compound; symmetry; system; method; remark; result
Al₂NbNi₂Pt₃; P3m1, no. 156; -; MS2; -; DOS near E_F (about ±0.2 eV) 0.518 states/eV per atom
PtSnTi; P6₃/mmc, no. 194; -; WC; -; DOS near E_F (about ±0.2 eV) 0.861 states/eV per atom
ordered Mo₀.₅W₀.₅C; P6̄m2, no. 187; at the lattice parameters of NbMoC₂; HSE; -; "DOS near E_F (about ±0.2 eV) 0.142 states/eV per atom; G_VRH 256.1 GPa; isotropic Young's modulus in the Voigt–Reuss–Hill (VRH) scheme 610.6 GPa; elastic stiffness c11 603.6 GPa; elastic stiffness c12 186.6 GPa; elastic stiffness c13 133.1 GPa"
Pd₅Zn; C2/m, no. 12; -; r²SCAN; -; DOS near E_F (about ±0.2 eV) 1.210 states/eV per atom
FeGaY; P4/nmm, no. 129; biaxially strained by +2% in the (110) plane; rSCAN; -; "DOS near E_F (about ±0.2 eV) 0.602 states/eV per atom; energy difference ΔE with respect to the unstrained lattice 7.747 meV per atom; average in-plane stress (tensile positive) 3.269 GPa"
PbS₃Sn; Pm3̄m, no. 221; under 12 GPa; r²SCAN; -; "DOS near E_F (about ±0.2 eV) 0.216 states/eV per atom; G_VRH 49.34 GPa; isotropic Young's modulus in the Voigt–Reuss–Hill (VRH) scheme 130.1 GPa; elastic stiffness c11 220.7 GPa; elastic stiffness c12 68.91 GPa; elastic stiffness c44 36.72 GPa"
LaNi2In; P63/mmc; -; r²SCAN; -; "DOS near E_F (about ±0.2 eV) 0.677 states/eV per atom; relative total energy (Pmma phase taken as zero) 55.36 meV per atom"
MgNSc₃; Cmmm, no. 65; -; r²SCAN; doubtful: the average over energy may be far from the value at the Fermi level itself, and can even change the other way; DOS near E_F (about ±0.2 eV) 0.662 states/eV per atom